BEEF-vdW run on RbAlPH (P63mc), Sn substituting for P, 1 in 18 finished: net spin moment of the cell = 1.002 μB, largest spin moment on one atom = 0.300 μB
DFT-PBEsol run on rhombohedral ordered Ga0.5Al0.5Bi (R3m), neutral H interstitial defect (H_i), simulation box of 28 atoms finished: density of states within about 0.4 eV of the Fermi level = 0.126 states/eV per atom
HSEsol run on CaSn2, (10-10) slab, ca. 12 Å thick, outermost tin exchanged for lead (remark: doubtful: this k-mesh is coarse for a metal) finished: work function = 4.3 eV
DFT-PBEsol run on rhombohedral BaCaRu2O8 (R-3), neutral O monovacancy (V_O) (3-fold site), simulation box of 36 atoms (remark: doubtful) finished: calculated widest gap near the Fermi level = 0.422 eV, calculated gap between filled and empty levels = 0.422 eV
PET-OMAD-S (machine-learned potential) run on rhombohedral Li2CaAg2As2 (R-3m) finished: shear modulus (Hill average) = 27.27 GPa, Young's modulus (Hill average) = 70.04 GPa, elastic constant C11 = 122.6 GPa, elastic constant C12 = 52.94 GPa, elastic constant C13 = 18.18 GPa, elastic constant C33 = 83.45 GPa
DFT-HSE06 run on orthorhombic ordered Ga0.5Al0.5Sb (C222) finished: density of states within about 0.4 eV of the Fermi level = 0.308 states/eV per atom
HSE12 run on cubic Ti6Ni7Al16 (Fm-3m) finished: density of states within about 0.4 eV of the Fermi level = 0.240 states/eV per atom
GAM run on oP10-iron tetraboride, C-on-B substitution (C_B) (6-fold site), 1-in-32 replacement (remark: doubtful: it includes the strain energy of another functional's geometry) finished: substitution energy = 2.5 eV
DFT-r2SCAN run on tetragonal CaSc2Pt3 (P4/mmm), (1 0 1) face, film 12.4 angstroms in thickness finished: surface energy = 1.6 J/m²
DFT-PBEsol run on Co2FeSi (Fm-3m), Pd substituting for Si, 1 in 8 (remark: doubtful) finished: spin polarisation near the Fermi level = -57.87 %
OFR2 run on trigonal La2Rh3PdSn2 (P3m1), Al-on-Sn substitution (Al_Sn) (next to 3 Pd and 3 Rh), 1-in-8 replacement (remark: doubtful: it includes the strain energy of another functional's geometry) finished: substitution energy = -0.1 eV
DFT-r2SCAN run on hexagonal IrAl6Si2 (P-62m) finished: lattice constant a = 6.656 Å, lattice constant c = 3.744 Å, density = 4.743 g/cm³, mean distance to the nearest neighbour = 2.529 Å, shortest distance between two atoms = 2.515 Å
DFT-HSE06 run on hexagonal BaAlBO3F2 (P63/m), neutral F monovacancy (V_F), relative to the pure elements, supercell of 48 atoms finished: formation energy = 6.6 eV
DFT-r2SCAN run on rhombohedral Pt3AuAs8 (R-3), neutral As monovacancy (V_As) (next to 1 As and 3 Pt), simulation box of 24 atoms finished: density of states within about 0.4 eV of the Fermi level = 0.292 states/eV per atom
PET-OMAD-S (machine-learned potential) run on tetragonal CuRh2Se4 (I41/amd), Pt-on-Rh substitution (Pt_Rh), 1-in-8 replacement finished: substitution energy = 0.0 eV
r2SCAN+rVV10 run on monoclinic CsTlTeSe2 (C2/m), (0 1 0) face, film 10.7 angstroms in thickness finished: electron affinity = 3.0 eV
r2SCAN+SOC run on tetragonal CaAlSi (I41md), Ga-on-Si substitution (Ga_Si), 1-in-10 replacement (remark: doubtful: it includes the strain energy of another functional's geometry) finished: substitution energy = 0.0 eV
DFT-PBEsol run on Au12In3Bi (Amm2), neutral In vacancy (site 2 of 2), 32-atom cell, from the pure elements finished: formation energy = 1.4 eV
MS-PBEl run on orthorhombic Ga4AlN4P (Imm2), neutral P monovacancy (V_P), simulation box of 50 atoms finished: density of states within about 0.4 eV of the Fermi level = 0.104 states/eV per atom
DFT-PBEsol run on hexagonal Zr5Pb3Te (P63/mcm), neutral Zr monovacancy (V_Zr) (7-fold site), simulation box of 36 atoms finished: density of states within about 0.4 eV of the Fermi level = 0.550 states/eV per atom
HSE12s run on tetragonal MgSc5Pt4 (P4/mmm), (1 0 1) face, film 9.8 angstroms in thickness finished: calculated band gap = 0.0 eV
rev-vdW-DF2 run on cubic hafnium(IV) nitride (I-43d), Pt-on-Hf substitution (Pt_Hf), 1-in-12 replacement (remark: doubtful: it includes the strain energy of another functional's geometry) finished: substitution energy = 8.0 eV
DFT-r2SCAN run on orthorhombic Fe5Co6Si (Immm), (0 0 1) face, film 17.7 angstroms in thickness finished: magnetic moment = 2.1 μB per atom
DFT-PBEsol run on orthorhombic Sn2PbCdTe4 (Cmmm) finished: elastic Debye temperature = 186.4 K